DFT results

## a Ga dangling bond (backed by three N) with added SH near the interface of Si3N4 on the polar faces of GaN, 0.6 Å into the GaN from interface 1, the Ga face, (0001), of GaN against Si3N4
r2SCAN results
remark: one site in one model; the site was built around H, so may be tight; a lower structure may be missing; not checked against measurements
dissociation energy into the defect plus a free SH radical (positive if bound), charge 0 conserved: 1.37 eV
energy released on binding a free SH radical, Fermi level at the middle of the GaN band gap: 0.68 eV
E_b(SH) relative to the isolated SH radical, E_b > 0 if bound, E_F = E_C of GaN: 1.37 eV

## Si dangling bond (backed by three O) with added SH near the interface of SiO2 on Si0.75Ge0.25(001) strained to Si, 3.6 Å into the amorphous SiO2 from interface 2
HSE06 results
remark: one site in one model; the site was built around H, so may be tight; a lower structure may be missing; its depth differs with its charge; not checked against measurements
dissociation energy into the defect plus a free SH radical (positive if bound), charge 0 conserved: 3.99 eV
binding energy (bound if positive) w.r.t. the free SH radical, p-type limit with E_F at the VBM of Si0.75Ge0.25: 3.99 eV
energy released on binding a free SH radical, Fermi level at the middle of the Si0.75Ge0.25 band gap: 3.99 eV
E_b(SH) relative to the isolated SH radical, E_b > 0 if bound, E_F = E_C of Si0.75Ge0.25: 3.99 eV

## Ga dangling bond (backed by two As and one O) with added SH near the interface of Al2O3 on cation-terminated In0.5Ga0.5As(001), 0.4 Å into the In0.5Ga0.5As from interface 1, the upper cation-terminated (001) face of In0.5Ga0.5As against Al2O3
HSE06 results
remark: one site in one model; the site was built around H, so may be tight; a lower structure may be missing; not checked against measurements
dissociation energy into the defect plus a free SH radical (positive if bound), charge 0 conserved: 2.98 eV
binding energy (bound if positive) w.r.t. the free SH radical, p-type limit with E_F at the VBM of In0.5Ga0.5As: 2.13 eV
energy released on binding a free SH radical, Fermi level at the middle of the In0.5Ga0.5As band gap: 2.39 eV
E_b(SH) relative to the isolated SH radical, E_b > 0 if bound, E_F = E_C of In0.5Ga0.5As: 2.65 eV